First-principles data

With SOGGA11, we obtain for tetragonal LiBSe2 (I-42d, #122) a static permittivity of 8.